Simulation summary

Within HSE06, a manganese substitutional on gallium (Mn_{Ga}) in zinc-blende gallium(III) antimonide is found to have a nearest-neighbour distance d_NN of Mn (neighbour: Sb), charge 0 of 2.67 angstrom, a Mn dopant offset from the lattice site at q = 0 of 0.08 angstrom, a nearest-neighbour distance d_NN of Mn (neighbour: Sb), charge -1 of 2.66 angstrom and a Mn dopant offset from the lattice site at q = -1 of 0.09 angstrom.